orthorhombic SiSn [Fmmm, no. 69]
functional: GGA-PBEsol
lowest optical phonon at the zone centre (negative if imaginary): 38.56 cm⁻¹

tetragonal MnCoPd6 [P4/mmm, no. 123]
functional: MACE-MPA-0 (machine-learned potential)
lowest optical phonon at the zone centre (negative if imaginary): 90.91 cm⁻¹

rhombohedral Cu3NbSe3S [R3m, no. 160]
functional: PET-OMat-S (machine-learned potential)
lowest optical phonon at the zone centre (negative if imaginary): 74.65 cm⁻¹

monoclinic LiAg2 [P2/m, no. 10], +1.5% uniaxial strain along [010]
functional: SevenNet-l3i5 (machine-learned potential)
lowest optical phonon at the zone centre (negative if imaginary): 50.68 cm⁻¹

Sn7Ge3Pb2 [P3m1]
functional: MACE-MPA-0 (machine-learned potential)
lowest optical phonon at the zone centre (negative if imaginary): 15.10 cm⁻¹

InAlO3 [R3c]
functional: SevenNet-0+D3(BJ) (machine-learned potential)
lowest optical phonon at the zone centre (negative if imaginary): 139.7 cm⁻¹

cubic SrTiO3
functional: rev-vdW-DF2
remark: doubtful
lowest optical phonon at the zone centre (negative if imaginary): -139.3 cm⁻¹

tetragonal K5PH2 [P4/mmm, no. 123]
functional: PBE+D3(BJ)
lowest optical phonon at the zone centre (negative if imaginary): 55.82 cm⁻¹